Calculated properties

crystal	symmetry	system	method	remark	result
interstitial O2 in an amorphous In–Ga–Zn oxide with atomic ratio In:Ga:Zn = 2:1:1	-	at a site beside a void where it rests at charge 0 as a triplet O2 molecule, with O bonded to In at 2.54 Å, In at 2.57 Å, and O bonded to no metal	HISS	a learned potential made the glass; not checked against measurements, and a related check on crystals missed; one site in one model; includes a lasting rearrangement of the glass	effective electron correlation energy (U) 0.09 eV
rhodium monosilicide (RhSi)	Pnma, no. 62	-	DFT-PBEsol	not checked against measurements	Schottky formation energy per f.u. (isolated vacancies) 4.44 eV; energy to form two complementary antisites, unbound and far apart 6.03 eV; Rh Frenkel defect formation energy per pair, non-interacting limit 5.32 eV; Si Frenkel defect formation energy per pair, non-interacting limit 5.29 eV
freestanding (100)-oriented antipolar Pbca ZrO2 thin film with a thickness of 6 cation layers	-	indexed with a = 10.1 Å, b = 5.3 Å, c = 5.1 Å, clean slab biaxially strained by -3%	r2SCAN+rVV10	not checked against measurements	in-plane cation–anion polar displacement magnitude δ∥ at the film center 0.086 Å; magnitude of the relative cation–anion displacement along the surface normal in the middle of the slab 0.000 Å
ionization of [PtCl2(H2O)2] in water to its conjugate base [PtCl2(OH)(H2O)]⁻ and H⁺	-	-	ωB97M-V/C-PCM//B3LYP-D4 with no outer waters and a literature proton hydration energy	the same calculation in ωB97M-V/SMD missed its lab check	acid ionization constant (pK_a) at 25 °C 2.6